RuAl (CsCl prototype) with Ru replaced by Co at the Σ5 [001](210) STGB, areal solute density 0.84 atoms/nm² / DFT (PBEsol) / Co dopant magnetic moment: 1.32 μ_B